MgGa2Te4 [I422], at 2 GPa by r2SCAN => E_onset (α = 10 μm⁻¹) 1.742 eV, R(589 nm) 40.86 %, RI at 589 nm 4.244, extinction coefficient κ (λ = 589 nm) 1.097, RI at 193 nm 1.388, extinction coefficient κ (λ = 193 nm) 2.423
tetragonal NiTa2O6 [P-421m] by r2SCAN => E_onset (α = 10 μm⁻¹) 3.500 eV, R(589 nm) 17.49 %, RI at 589 nm 2.438, extinction coefficient κ (λ = 589 nm) 0.000, RI at 193 nm 2.016, extinction coefficient κ (λ = 193 nm) 1.280
orthorhombic Sc2MnTeO8 [Cmmm], spins ferromagnetic by LDA => E_onset (α = 10 μm⁻¹) 2.475 eV, R(589 nm) 21.44 %, RI at 589 nm 2.701, extinction coefficient κ (λ = 589 nm) 0.236, RI at 193 nm 1.841, extinction coefficient κ (λ = 193 nm) 1.200
MgK2SiTeSe3 [Cm], on the lattice of MgTl2SiTeSe3 by r2SCAN => E_onset (α = 10 μm⁻¹) 3.636 eV, R(589 nm) 16.73 %, RI at 589 nm 2.384, extinction coefficient κ (λ = 589 nm) 0.000, RI at 193 nm 2.252, extinction coefficient κ (λ = 193 nm) 1.782
HgZnSSe [P63mc] by Hartree-Fock => E_onset (α = 10 μm⁻¹) 7.653 eV, R(589 nm) 10.41 %, RI at 589 nm 1.953, extinction coefficient κ (λ = 589 nm) 0.000, RI at 193 nm 2.217, extinction coefficient κ (λ = 193 nm) 0.000
Sr2ZrTiO6 [P4/mmm], on the lattice of Ba2ZrTiO6 by DD-r2SCANH => E_onset (α = 10 μm⁻¹) 4.840 eV, R(589 nm) 12.42 %, RI at 589 nm 2.088, extinction coefficient κ (λ = 589 nm) 0.000, RI at 193 nm 1.935, extinction coefficient κ (λ = 193 nm) 0.734
LaF3 [P63/mmc], +1% uniaxial strain along [0001] by PBEsol => E_onset (α = 10 μm⁻¹) 6.600 eV, R(589 nm) 7.502 %, RI at 589 nm 1.754, extinction coefficient κ (λ = 589 nm) 0.000, RI at 193 nm 2.213, extinction coefficient κ (λ = 193 nm) 0.021 [measured: unstrained LaF3 (P-3c1): refractive index = 1.6 (single crystal, at 550 nm, birefringent)]
rhombohedral Co2CrGaO6 [R3], +1.6% biaxial strain in the (0001) plane by PBEsol => E_onset (α = 10 μm⁻¹) 0.694 eV, R(589 nm) 39.92 %, RI at 589 nm 2.044, extinction coefficient κ (λ = 589 nm) 2.084, RI at 193 nm 1.785, extinction coefficient κ (λ = 193 nm) 1.509
tetragonal CI4 [I-42m] by evGW@r2SCAN => E_onset (α = 10 μm⁻¹) 4.575 eV, R(589 nm) 11.46 %, RI at 589 nm 2.023, extinction coefficient κ (λ = 589 nm) 0.000, RI at 193 nm 2.345, extinction coefficient κ (λ = 193 nm) 0.315
rhombohedral CaBi2GeO6 [R3] by GW (G0W0@HSE06) => E_onset (α = 10 μm⁻¹) 4.559 eV, R(589 nm) 15.18 %, RI at 589 nm 2.277, extinction coefficient κ (λ = 589 nm) 0.000, RI at 193 nm 2.835, extinction coefficient κ (λ = 193 nm) 1.557
orthorhombic Ag2GeSTe2 [Cmc21], +0.8% uniaxial strain along [100] by HSE06 => E_onset (α = 10 μm⁻¹) 1.391 eV, R(589 nm) 30.62 %, RI at 589 nm 3.060, extinction coefficient κ (λ = 589 nm) 1.076, RI at 193 nm 1.853, extinction coefficient κ (λ = 193 nm) 1.857
orthorhombic SrTaNO2 [Pmc21], -2% uniaxial strain along [010] by PBEsol => E_onset (α = 10 μm⁻¹) 2.584 eV, R(589 nm) 24.44 %, RI at 589 nm 2.904, extinction coefficient κ (λ = 589 nm) 0.361, RI at 193 nm 1.701, extinction coefficient κ (λ = 193 nm) 1.200
CaSn2Te3 [P-3m1] by PBEsol => E_onset (α = 10 μm⁻¹) 1.349 eV, R(589 nm) 58.07 %, RI at 589 nm 5.601, extinction coefficient κ (λ = 589 nm) 3.139, RI at 193 nm 1.077, extinction coefficient κ (λ = 193 nm) 1.611
K6OSe2 [P-3m1] by DSH => E_onset (α = 10 μm⁻¹) 4.694 eV, R(589 nm) 8.220 %, RI at 589 nm 1.804, extinction coefficient κ (λ = 589 nm) 0.000, RI at 193 nm 2.574, extinction coefficient κ (λ = 193 nm) 0.494
cubic ordered TiRhSb0.75As0.25 [P-43m] by LDA => E_onset (α = 10 μm⁻¹) 1.762 eV, R(589 nm) 62.70 %, RI at 589 nm 6.383, extinction coefficient κ (λ = 589 nm) 3.732, RI at 193 nm 1.491, extinction coefficient κ (λ = 193 nm) 2.208
tetragonal CO2 [P42/mnm], at 4 GPa by HSE06+D3 => E_onset (α = 10 μm⁻¹) 9.718 eV, R(589 nm) 4.614 %, RI at 589 nm 1.547, extinction coefficient κ (λ = 589 nm) 0.000, RI at 193 nm 1.685, extinction coefficient κ (λ = 193 nm) 0.000 [measured: CO2 (cubic) at ambient pressure: refractive index = 1.4 (at 589 nm, solid CO2)]
monoclinic BaGe2O3 [C2/c], at 2 GPa by evGW0@PBEsol => E_onset (α = 10 μm⁻¹) 3.280 eV, R(589 nm) 14.26 %, RI at 589 nm 2.213, extinction coefficient κ (λ = 589 nm) 0.000, RI at 193 nm 1.950, extinction coefficient κ (λ = 193 nm) 0.882
trigonal ordered Hf0.5Zr0.5SiC2 [P3m1], +1.5% biaxial strain in the (0001) plane by HSE06 => E_onset (α = 10 μm⁻¹) 1.671 eV, R(589 nm) 35.61 %, RI at 589 nm 3.353, extinction coefficient κ (λ = 589 nm) 1.371, RI at 193 nm 2.733, extinction coefficient κ (λ = 193 nm) 2.140
trigonal Hf2TiS5Se [P3m1] by HSE06+D3(BJ) (remark: doubtful) => E_onset (α = 10 μm⁻¹) 2.155 eV, R(589 nm) 33.04 %, RI at 589 nm 3.649, extinction coefficient κ (λ = 589 nm) 0.430, RI at 193 nm 2.359, extinction coefficient κ (λ = 193 nm) 1.499
orthorhombic Y5Ga3N8 [C222] by r2SCAN => E_onset (α = 10 μm⁻¹) 2.525 eV, R(589 nm) 28.86 %, RI at 589 nm 3.308, RI at 193 nm 2.417, extinction coefficient κ (λ = 193 nm) 1.403
orthorhombic Ca3CdO4 [Pmmm] by mBJ => E_onset (α = 10 μm⁻¹) 5.380 eV, R(589 nm) 8.685 %, RI at 589 nm 1.836, extinction coefficient κ (λ = 589 nm) 0.000, RI at 193 nm 2.270, extinction coefficient κ (λ = 193 nm) 0.469
orthorhombic perovskite CaZrO3 by CAM-B3LYP => E_onset (α = 10 μm⁻¹) 9.133 eV, R(589 nm) 8.255 %, RI at 589 nm 1.806, extinction coefficient κ (λ = 589 nm) 0.000, RI at 193 nm 1.980, extinction coefficient κ (λ = 193 nm) 0.000 [measured: refractive index = 2.05 (orthorhombic perovskite, at 589 nm, least principal value)]
trigonal CaBPO5 [P3221] by r2SCAN => E_onset (α = 10 μm⁻¹) 7.929 eV, R(589 nm) 6.447 %, RI at 589 nm 1.681, extinction coefficient κ (λ = 589 nm) 0.000, RI at 193 nm 1.877, extinction coefficient κ (λ = 193 nm) 0.000
tetragonal NaCuBi2O2S2 [P-4m2] by evGW0@r2SCAN => E_onset (α = 10 μm⁻¹) 2.779 eV, R(589 nm) 26.90 %, RI at 589 nm 3.142, extinction coefficient κ (λ = 589 nm) 0.198, RI at 193 nm 2.232, extinction coefficient κ (λ = 193 nm) 2.123